Calculated properties

* L12 trinickel aluminide: AM05 (remark: doubtful: the smearing may have much effect on the result) total magnetic moment per atom 0.00 μB/atom [measured: saturation moment per atom 0.0563 μB (magnetization measurement)]
* GeSe, sheet, +1.5% biaxial strain in its plane: DFT-PBEsol electron effective mass 0.22 m₀